{"compound": "Ta4ZnC2P", "space_group": "P-6m2", "system": "B substituting for C, 1 in 8", "method": "GGA-PBEsol", "near-Fermi-level density of states (DOS, window half-width ≈ 0.4 eV) [states/eV per atom]": 0.294}
{"compound": "Ru₂NiAgAl₆", "space_group": "Amm2", "method": "r²SCAN", "near-Fermi-level density of states (DOS, window half-width ≈ 0.4 eV) [states/eV per atom]": 0.182}
{"compound": "Zr₄BN₂", "space_group": "Cmcm", "system": "F substitutional on N, 1/12 substitution", "method": "optB88-vdW", "near-Fermi-level density of states (DOS, window half-width ≈ 0.4 eV) [states/eV per atom]": 0.438}
{"compound": "Ti₅NbAl₂C₄", "space_group": "P3m1", "method": "rev-vdW-DF2", "near-Fermi-level density of states (DOS, window half-width ≈ 0.4 eV) [states/eV per atom]": 0.346}
{"compound": "SrRh₆SiAs₃", "space_group": "P6̄m2", "method": "r2SCAN+SOC", "near-Fermi-level density of states (DOS, window half-width ≈ 0.4 eV) [states/eV per atom]": 0.433}
{"compound": "Hf3TiBi2P2", "space_group": "P3m1", "system": "O substituting for P (next to 3 Hf and 3 Ti), 25% O", "method": "GGA-PBEsol", "near-Fermi-level density of states (DOS, window half-width ≈ 0.4 eV) [states/eV per atom]": 0.476}
{"compound": "Mg₂B", "space_group": "P3̄m1", "system": "Al substitutional on B, 1/18 substitution", "method": "r2SCAN+SOC", "near-Fermi-level density of states (DOS, window half-width ≈ 0.4 eV) [states/eV per atom]": 0.297}
{"compound": "CrMn₂Al", "space_group": "P4/mmm", "method": "r²SCAN", "remark": "doubtful", "near-Fermi-level density of states (DOS, window half-width ≈ 0.4 eV) [states/eV per atom]": 0.650, "DOS spin polarization near EF [%]": -32.10, "largest local magnetic moment (spin contribution) [μ_B]": 3.729}